{"compound": "PtSrBa", "space_group": "C2/m", "method": "r2SCAN+rVV10", "elastic modulus c44 [GPa]": 8.7, "elastic modulus c55 [GPa]": 7.4, "elastic modulus c66 [GPa]": 9.3, "elastic modulus c15 [GPa]": 1.4, "elastic modulus c25 [GPa]": -3.1, "elastic modulus c35 [GPa]": -6.9}
{"compound": "Al6Ag5", "space_group": "C2/m", "method": "DFT-r2SCAN", "elastic modulus c46 [GPa]": 6.5}
{"compound": "Cu4PdCa", "space_group": "P-6m2", "method": "DFT-r2SCAN", "elastic modulus c11 [GPa]": 158, "elastic modulus c12 [GPa]": 75.0, "elastic modulus c13 [GPa]": 81.4, "elastic modulus c33 [GPa]": 213, "elastic modulus c44 [GPa]": 45.1}
{"compound": "Ba4P2O", "space_group": "I4/mmm", "method": "r2SCAN+rVV10", "elastic modulus c11 [GPa]": 96.0, "elastic modulus c12 [GPa]": 20.7, "elastic modulus c13 [GPa]": 25.0, "elastic modulus c33 [GPa]": 85.7, "elastic modulus c44 [GPa]": 18.0, "elastic modulus c66 [GPa]": 21.2}